Task: estimate the r²SCAN result for Ba$_{4}$Ir$_{3}$O$_{10}$(010) (#64) (O termination above Ba and Ir).
Answer: work function 2.60 eV

Task: estimate the HSE result for a silicon monovacancy complexed with a carbon antisite on the silicon site in 4H-carborundum (#186) (remark: C_Si–v_Si can rearrange into a lower defect; shallow levels aren't counted).
Answer: lowest stable net charge -3 e

Q: What does HSE give for a gallium dopant on a silicon site in α-quartz silicon(IV) oxide (#154) (remark: shallow levels aren't counted)?
A: The highest stable q is 1 e and the lowest stable net charge is -1 e.

Q: What does HSE give for Ti$_{2}$FeNiSb$_{2}$(10$\bar{1}$1) (#160) (Ni termination above Sb, from the bulk band edges)?
A: The ionisation energy is 4.52 eV.

Task: estimate the r2SCAN+rVV10 result for a randomly substituted solid solution of ZnSn$_{0.25}$Ge$_{0.75}$As$_{2}$ (#122).
Answer: E$_{mix}$ 5.5 meV/atom, ΔH$_{mix}$/[x(1 − x)] 0.117 eV per shared site, calculated density 5.42 g/cm^3 and deviation from Vegard's law, (V − V$_{Vegard}$)/V$_{Vegard}$ 0.1 %

Q: What does r2SCAN+rVV10 with HSE06 band edges give for Br on S's site in 2H-MoS2 (P63/mmc)?
A: The charge-state transition level (1+/0) referenced to the VBM is 0.99 eV, the donor ionization energy (1+/0) is 0.48 eV, the acceptor ionization energy (0/1-) is 1.39 eV and the charge-state transition level (0/1-) under the CBM is 0.09 eV.

Q: What does HSE give for a randomly substituted solid solution of Gd$_{2}$TiSnO$_{7}$ (#227)?
A: The theoretical energy band gap is 4.78 eV.

Task: estimate the r²SCAN result for a dilute B solute on Si's site in 3R-CaSi2 (R-3m) (remark: with a chemical potential of -0.07 eV for the replaced atom).
Answer: heat of solution with respect to the pure elemental solute 1.03 eV

Task: estimate the DD-RSH-CAM result for interstitial molybdenum in sphalerite zinc telluride.
Answer: charge-state transition level (3+/2+) referenced to the VBM 0.43 eV, charge-state transition level (3+/2+) under the CBM 2.37 eV, charge-state transition level (2+/1+) referenced to the VBM 1.06 eV, charge-state transition level (2+/1+) under the CBM 1.75 eV, charge-state transition level (1+/0) referenced to the VBM 1.72 eV and donor ionization energy (1+/0) 1.08 eV

Task: estimate the r2SCAN with HSE06 band edges result for a nitrogen dopant on an oxygen site in Sr$_{3}$(BO$_{3}$)P (#194) (remark: further charges may be stable).
Answer: luminescence band width at room temperature for capture of an electron by the defect with charge 0 0.58 eV

Task: estimate the r2SCAN with HSE06 band edges result for a fluorine self-interstitial in trirutile lithium hexafluorogermanate (under the most favorable growth conditions for the defect).
Answer: formation energy with the Fermi level at midgap 1.71 eV

Task: estimate the r2SCAN with HSE06 band edges result for a cobalt dopant on a magnesium site in 1:2 ordered perovskite barium magnesium niobium oxide (remark: further charges may be stable).
Answer: ZPL of the conduction-band-to-defect transition (initial charge state +1) 2.25 eV, lattice reorganization energy λ (e⁻ capture, initial q = +1) 0.83 eV, mean energy of the phonons coupled to electron capture by a center of charge +1 69 meV, lower bound to the Huang-Rhys S factor for electron capture at a centre in charge state +1 12.0, classical barrier for nonradiative electron capture in the +1 charge state 0.61 eV and peak photon energy emitted if electron capture by the +1 charge state is radiative 1.42 eV

Q: What does r2SCAN with HSE06 band edges give for N on the O site ($\mathrm{N_{O}}$) in WCoLa$_{3}$O$_{6}$S$_{3}$ (P6$_{3}$/m) (remark: further charges may be stable)?
A: The N$_{unpaired}$ (q = 0) is 1 and the N$_{unpaired}$ (q = -1) is 0.00.

Q: What does r²SCAN give for B2 YAu(111) (#221) (a half-occupied layer of Au termination above Y)?
A: The work function is 3.02 eV.

Task: estimate the r2SCAN+rVV10 with HSE06 band edges result for a sulfur antisite on the selenium site in Ba$_{5}$Se$_{4}$S (#71) (4j site at (0.5, 0, 0.1), most favorable growth conditions for the defect).
Answer: formation energy with the Fermi level at midgap 0.14 eV

Q: What does r²SCAN give for MnCo$_{4}$Ga$_{5}$(001) (#123) (a half-occupied layer of Mn termination above Ga)?
A: The direction-averaged surface stress (tensile positive) is 1.9 N/m.